{"formula": "Cs3Cu8Se6", "sg": "C2/m", "xc": "DFT (r2SCAN)", "E_f [eV/atom]": -0.56}
{"formula": "Cl6 Hg1 Tl2 Zr1", "sg": "No. 146", "xc": "r2SCAN+rVV10", "E_f [eV/atom]": -1.54}
{"formula": "Er1 N4 Np1 Sr2", "sg": "No. 10", "xc": "DFT (r2SCAN)", "E_f [eV/atom]": -1.46}
{"formula": "Cu10MgO2(PO4)6", "sg": "P-1", "xc": "DFT (r2SCAN)", "E_f [eV/atom]": -1.67}